Compound & Case & Functional & Remark & Result \\
\hline
TiN(100) (clean surface) & surface Ti atom (bonded to 5 N, and to O of the adsorbate; 0.2 Å above the adsorbate-free surface's top heavy atom) beside the adsorbed product of the step MeOH → OMe* + H* (MeOH dissociates at a bond to H), adsorbed at an areal density of 0.86/nm² & r²SCAN ΔSCF on r²SCAN+rVV10 geometries & its lab check passed, but had no case like this; the program warned about the relaxation's electronic state; the product may have lower forms & ΔBE(Ti 2p3/2) vs. the substrate peak 0.87 eV; initial-state contribution to the substrate-referenced titanium 2p3/2 binding-energy shift 0.71 eV; core-hole screening contribution to the Ti 2p3/2 BE shift relative to the substrate signal 0.16 eV \\
bare C54-TiSi2(001) & surface Ti atom (bonded to 8 Si, and to N of the adsorbate; 0.2 Å above the adsorbate-free surface's top heavy atom; one of 2 alike) beside intact adsorbed ZrCp(NMe2)3, coverage 0.64 per nm² & PBEsol ΔSCF on r²SCAN+rVV10 geometries & its lab check passed, but had no case like this; the thin slab distorts; the surface is metastable, as it has a lower form; at best metastable, as a reacted form is lower & ΔBE(Ti 2p3/2) vs. the substrate peak 0.72 eV \\
bare anatase TiO2(101) & surface Ti atom (bonded to 5 O, and to Cl of the adsorbate; 0.7 Å below the adsorbate-free surface's top heavy atom) beside reacted SiH2Cl2 (split into ClH2Si (on O and Ti) and Cl (on Ti)), coverage 0.86 per nm² & r²SCAN ΔSCF on r²SCAN+rVV10 geometries & its lab check passed, but had no case like this; other products may be lower; less sure, as electrons probably drifted into a level that the hole pulls down; less sure for a transition metal in a compound & ΔBE(Ti 2p3/2) vs. the substrate peak 0.14 eV; core-hole screening contribution to the Ti 2p3/2 BE shift relative to the substrate signal -0.01 eV \\
bare Cu(111) & Ti atom (bonded to 4 O, and to Cu of the surface) of intact adsorbed Ti(OMe)4, coverage 1.14 per nm² & RPBE ΔSCF on r²SCAN+rVV10 geometries & not checked against measurements; less sure for a transition metal in a compound & core-level Ti 2p3/2 binding-energy shift (relative to Ti bonded to 4 O in gaseous Ti(OMe)4, after adding the adsorbate-free surface's work function) -1.66 eV \\
amorphous Ta2O5 surface with OH at an areal density of 4.7 nm⁻² & Ti atom (in Cl3Ti; bonded to 3 Cl, and to 3 O of the surface) of the adsorbed product of the step O-H* + TiCl4 → O-TiCl3* + HCl, adsorbed at an areal density of 0.79/nm² & PBEsol ΔSCF on r²SCAN+rVV10 geometries & not checked against measurements; one small patch, and a learned potential made the glass; the surface is metastable, as it has a lower form; the product may have lower forms; less sure, as electrons probably drifted into a level that the hole pulls down; less sure for a transition metal in a compound & XPS chemical shift of Ti 2p3/2 vs. Ti bonded to 4 Cl in TiCl4(g) -2.16 eV \\